Computed values

Crystal  Space group  Theory  Result
W<sub>5</sub>Ta<sub>4</sub>  P-3m1  r2SCAN  reflectivity at 450 nm 52 %; reflectivity at 550 nm 54 %; reflectivity at 633 nm 56 %; reflectivity at 650 nm 56 %
Ga<sub>12</sub>Ni<sub>6</sub>Ba  R-3m  r2SCAN  absorptive part of the interband relative permittivity at 3 eV 16; absorptive part of the interband relative permittivity at 5 eV 8.3